DFT results

Se₂I₂(001) slab (Aea2, orthorhombic) by r2SCAN+rVV10 -> E_surf 0.2 J m-2
Al4As3P (P-43m), (331) surface by r2SCAN (remark: may be polar) -> E_surf 1.1 J m-2
Fe₂MnSi(331) slab (Fm-3m, cubic) by r2SCAN -> E_surf 2.5 J m-2
Bi₂(SO₃)₂(SO₄) (C2/c, monoclinic), (310)-oriented surface by r2SCAN -> E_surf 0.3 J m-2
C4N4S3 (P21/m), (11-1) surface by r2SCAN+rVV10 -> E_surf 0.1 J m-2
Sc2Ti3Si4 (P21/c), (11-3) surface by r2SCAN -> E_surf 2.0 J m-2
zinc-blende InP (F-43m), (311) surface by r2SCAN+rVV10 (remark: may be polar) -> E_surf 1.0 J m-2 [measured: InP (F-43m): surface energy = 0.86 J/m² ((110) face, fracture surface energy)]
Ta₂CrB₂(301) slab (P4/mbm, tetragonal), ISPIN = 1 by PBEsol -> E_surf 4.0 J m-2
Nb3Mn3C (Fd-3m), (110) surface by PBEsol -> E_surf 3.1 J m-2
BaAu₅(10-10) slab (P6/mmm, hexagonal) by r2SCAN -> E_surf 0.8 J m-2
Nb₃Al₂(211) slab (P4/mbm, tetragonal) by r2SCAN -> E_surf 2.3 J m-2
V4GaC2 (P63/mmc), (10-10) surface by r2SCAN -> E_surf 2.5 J m-2
Cu₃NbO₄(101) slab (I-42m, tetragonal) by r2SCAN (remark: perhaps lowered by a distortion) -> E_surf 0.3 J m-2
La2Ni4AlSi3 (P4mm), (001) surface, no spin by r2SCAN -> E_surf 1.2 J m-2
C₁₂TeF₁₀(101) slab (P2₁, monoclinic) by r2SCAN+D4 -> E_surf 0.1 J m-2
stannite Cu₂BeSnSe₄(001) slab by r2SCAN -> E_surf 0.4 J m-2